With DFT-r2SCAN, we obtain for Ir2SbAsSe2 [P21] a cell volume per atom of 19.0 Å^3/atom.

Calculations on Rh3NiAl4 [P4/mmm] with DFT-r2SCAN yield a cell length a of 2.969 Å, a cell length c of 11.67 Å, a mass density of 7.672 g/cc and a ⟨d_NN⟩ of 2.547 Å.